Simulation summary

Task: estimate the HSE result for Ag$_2$BaSiSeS$_3$ (Cm, no. 8).
Answer: density 4.795 g/cm³, mean distance to the nearest neighbour 2.401 Å, lattice constant a 8.228 Å, lattice constant b 9.607 Å, lattice constant c 6.331 Å and β of the conventional cell 129.6 °